Computed values

r2SCAN gives Ga2CoSc5 (Pbam) a mean spins by Hirshfeld partitioning (Co) of 1.19 μB.

r2SCAN predicts that Th2N2Se (P-3m1) has a hole polaron mass of 1.5 m_e.

r²SCAN with HSE06 band edges predicts that a Ni dopant on a Nb site (NiNb) in NbAlSr4O8 (P2_1/c) (under the most favorable growth conditions for the defect) has a formation energy with Fermi level at valence band top (charge +1) of 0.32 eV, a formation energy with Fermi level at valence band top (charge 0) of 1.29 eV, a formation energy with Fermi level at valence band top (charge -1) of 2.32 eV, a formation energy with Fermi level at valence band top (charge -2) of 4.94 eV and a formation energy with Fermi level at valence band top (charge -3) of 7.81 eV.

r2SCAN predicts that Al2CuAgS4 (I-42m) has a largest Pockels coefficient of 0.40 pm/V, a largest n3r of 5.20 pm/V and a largest n3r over the permittivity along the field of 0.70 pm/V.

r²SCAN + SOC gives Rh9FeMn2 (P4/mmm) an orbital moments (spins along c, Mn) of 0.020 μB, an orbital moments (spins along c, Fe) of 0.057 μB, an orbital moments (spins along [110], Mn) of 0.023 μB and an orbital moments (spins along [110], Fe) of 0.062 μB.

r2SCAN predicts that Bi2NiScO6 (Pc) has a Curie Weiss temperature of -53 K.

r2SCAN gives Ho4Na5Si4O16F (I-4) (300 K) a four phonon percent of heat carrying phonons scattering of 14.

r²SCAN+U predicts that Fe2P2O7 (P21/c) (at 300 K) has a four phonon percent of heat carrying phonons scattering of 18 and a tunnelling percent of conductivity of 26.

r2SCAN gives the 197Au Mössbauer spectrum of Sr2AuUS5 (Cmc21) a quadrupole splitting (Au) of 3.57 mm/s, a field gradient Vzz (Au) of 30.3 ×10²¹ V/m² and a field gradient's asymmetry (Au) of 0.83.

Measurements on K (Im-3m) find a bulk modulus of 3.1 GPa (293 K). MS2 predicts that potassium (K) (Im-3m) has a bulk modulus of 4 GPa.

r²SCAN with HSE06 band edges predicts that N on O's site in GaAl3O6 (R-3) (site 18f at 0.01 0.71 0.37, in the growth that favours it most) (remark: further charges may be stable) has a formation energy with Fermi level at valence band top (charge +2) of 0.52 eV.

r2SCAN gives Y5Ga2Sn (I4/mcm) an electrons outside the atoms per formula unit of 0.19.